CdAs2 (space group Pna21), (110) surface, 9.9 Å film | DFT (LDA) | theoretical bandgap energy: 1.03 eV [experiment: bulk CdAs2 (I4122): band gap = 1.0 eV (298 K)]
HfP2O6F2 (space group P-3m1), sheet, 1 layer | DFT (LDA) | IP: 8.21 eV
CsHgBiF6 (space group P312, no. 149) | DFT (LDA) (remark: doubtful) | direction-averaged hole mass mh (harmonic mean): 5.174 m₀
CoZnSb (space group F-43m, no. 216), Pb substituting for Sb, 1 in every 8 substituted | LAK (remark: doubtful: it includes the strain energy of another functional's geometry) | substitutional energy: 1.29 eV
Ba2Zr3O8 (space group C2/m, no. 12), Lu substituting for Zr (site 1 of 2), 1 in every 6 substituted | DFT (r2SCAN) | lattice parameter a: 12.54 Å | cell length b: 6.612 Å | lattice parameter c: 5.646 Å | mean distance between the dopant and its 6 nearest neighbours: 2.189 Å | ΔV/V (per-atom volumes): 0.991 %
BaGe7P12 (space group R-3), Sb substituting for Ge (6-fold site), 1 in 14 | DFT (r2SCAN) | lattice parameter a: 12.82 Å | lattice parameter c: 9.322 Å | mean distance between the dopant and its 6 nearest neighbours: 2.746 Å | ΔV/V (per-atom volumes): 1.340 %
RbNaLiAsCl6 (space group R3, no. 146) | LAK (remark: doubtful: it includes the strain energy of another functional's geometry) | energy relative to the composition-weighted average of RbLi2AsCl6 and RbNa2AsCl6 in their R-3 forms: 2.880 meV per atom
K2MnCl4Br2 (space group I4/mmm, no. 139) | DFT-PBEsol | volume: 26.1 Å³/atom
Pb2SnS3 (space group Pmmn, no. 59) | hybrid DFT (HSE06) | theoretical bandgap energy: 1.25 eV
Ba2IrO4 (space group I4/mmm, no. 139), S substituting for O (next to 1 Ir), 1 in every 20 substituted | r²SCAN+D3(BJ) | substitutional energy: 2.01 eV
Mg4HfZr3Rh4Ga4 (space group P-43m, no. 215) | DFT (r2SCAN) | n(193 nm): 1.282 | imaginary part of the refractive index at 193 nm: 2.122
WMo2Se2Te4 (space group P-6m2), As substituting for Te (site 2 of 2), 1 in 16 | PET-OMat-S (machine-learned potential) (remark: doubtful: it includes the strain energy of another functional's geometry) | substitutional energy: 0.46 eV